Computed values

Compound & Space group & Functional & Remark & Formation energy from the elements [eV/atom] \\
\hline
NbNiAs (niobium nickel arsenide) & P-62m & MS2 & doubtful: it includes the strain energy of another functional's geometry & -0.56 \\
Sc4Zn3Si & R-3m & optPBE-vdW & - & -0.47 \\
CdBiS2Br & C2/m & LDA & - & -0.72 \\
Ca3NbVO8 (calcium niobium vanadium oxide) & Cm & N12 & - & -2.79 \\
Na2ScCl5 & P4/mmm & r2SCAN & - & -2.10 \\
Sr2Y2AgAuSe2Te4 & Amm2 & r2SCAN & - & -1.51 \\
Ba2HgO3 (barium mercury oxide) & R-3m & WC & - & -2.03 \\
CuGaSTe & I2_12_12_1 & LDA & - & -0.36 \\
SrLaAgCu & F-43m & PET-OMat-S (machine-learned potential) & - & -0.15 \\
Ti-Ta-Ru compound Ti2Ta2Ru & I4/mmm & mBEEF & - & -0.30 \\
Na3LiTe2 & P-4m2 & BEEF-vdW & - & -0.95 \\
MgYSiGe2 & P3m1 & r2SCAN & - & -0.32 \\
Ta2W7 & P-3m1 & HSE06 & doubtful: it includes the strain energy of another functional's geometry & -0.09 \\
CdIn2SiO6 & R3 & WC & - & -1.83 \\
Cu-Ga compound Cu8Ga & I4/mmm & PBEsol & - & -0.05 \\
Cu-Ag compound CuAg & Fd-3m & r2SCAN & - & 0.15 \\
Ta3Ti3Ge2Si & P-62m & HSE06 & - & -0.63 \\
Mn4Pt4BiSb3 (manganese platinum bismuth antimonide) & P-43m & AM05 & doubtful: it includes the strain energy of another functional's geometry & -0.23 \\
Ru-Cu-Al compound Ru3CuAl2 & P3m1 & HSE06 & doubtful: it includes the strain energy of another functional's geometry & 0.01 \\
La-Ir-In compound LaIrIn2 & Cmcm & HSE06 & - & -0.71 \\
Cu2Lu2STe3 & C2 & PBEsol & - & -0.87 \\
TaTiN (tantalum titanium nitride) & P4/nmm & r2SCAN & - & -0.90 \\
Cu2ZnPbSe4 (copper zinc lead selenide) & I-42m & AM05 & doubtful: it includes the strain energy of another functional's geometry & -0.30 \\
Ba2SrAs2O8 & R-3m & PBEsol & - & -2.36 \\
Ga2B4As3Sb3 & P3m1 & PET-MAD-S 1.6 (machine-learned potential) & - & 0.07 \\
Mg2Cd2SSe3 & P3m1 & HSE06 & - & -1.10 \\
NiPtAu8 & P4/m & HSE06 & - & 0.05 \\
Ta-Fe-Ir-Al compound TaFeIrAl & F-43m & RPA@PBEsol & doubtful: it includes the strain energy of another functional's geometry & -0.56 \\
InBi2Te (indium bismuth telluride) & P-1 & BLYP & doubtful: it includes the strain energy of another functional's geometry & -0.01 \\
PbSiP2 & I-42d & PBEsol & - & -0.03 \\
Y2SiGeO7 & P2_1/m & r2SCAN+D3(BJ)-ATM & - & -3.19 \\
SrGa2Se4 (strontium selenogallate) & I422 & PBEsol & - & -1.03 \\